Calculated properties

the Si-terminated C49-TiSi2(021) slab (cell edges a < c < b) with adsorbed H2 was studied in detailed balance with unit sticking on optB88-vdW//rev-vdW-DF2 (remark: the same calculation in rev-vdW-DF2 missed its lab check on binding energies), where its log10 of the desorption rate constant in s⁻¹ (200 °C) equals 11.0, its log10 of the desorption rate constant in s⁻¹ (300 °C) equals 10.9 and its log10 of the desorption rate constant in s⁻¹ (400 °C) equals 10.9. Within detailed balance with unit sticking on r2SCAN+rVV10//rev-vdW-DF2, Al(acac)I2 adsorbed on Al/Ni-terminated NiAl(110) (acac: acetylacetonate) (remark: the same calculation in rev-vdW-DF2 missed its lab check on binding energies) is found to have a log10 of the desorption rate constant in s⁻¹ (200 °C) of 6.4, a log10 of the desorption rate constant in s⁻¹ (300 °C) of 8.9 and a log10 of the desorption rate constant in s⁻¹ (400 °C) of 10.6. Within detailed balance with unit sticking on r2SCAN+rVV10//rev-vdW-DF2, cyclo[C(C(CH2)(CH3))CHCHC(CH3)CHCH] adsorbate on the (10-15) surface of ruthenium (remark: the same calculation in rev-vdW-DF2 missed its lab check on binding energies) is found to have a log10 of the desorption rate constant in s⁻¹ (200 °C) of -28.5, a log10 of the desorption rate constant in s⁻¹ (300 °C) of -20.1 and a log10 of the desorption rate constant in s⁻¹ (400 °C) of -14.2. Within detailed balance with unit sticking on r2SCAN+rVV10//rev-vdW-DF2, SiCl2(CH3)2 adsorbed on Ni(111) (remark: the same calculation in rev-vdW-DF2 missed its lab check on binding energies) is found to have a log10 of the desorption rate constant in s⁻¹ (200 °C) of 9.6, a log10 of the desorption rate constant in s⁻¹ (300 °C) of 10.7 and a log10 of the desorption rate constant in s⁻¹ (400 °C) of 11.4.